1. BaCu3Pd4O12 [Im-3, cubic]: DFT (r2SCAN) Curie Weiss temperature -217 K
2. Ti4TaCo [Cmmm]: DFT (r2SCAN) states at the Fermi level per eV per atom of its element (Ti 3d) 1.00, states at the Fermi level per eV per atom of its element (Ta 5d) 0.94, states at the Fermi level per eV per atom of its element (Co 3d) 0.28
3. KBa2Ta3O10 [P4/mmm, tetragonal]: DFT (r2SCAN) mean Bader basin volume (K) 23.8 Å³, mean Bader basin volume (Ba) 20.8 Å³, mean Bader basin volume (Ta) 9.6 Å³, mean Bader basin volume (O) 15.0 Å³
4. Mg3MnCo8 [R3m]: DFT (r2SCAN) volume 13.0 Å³ per atom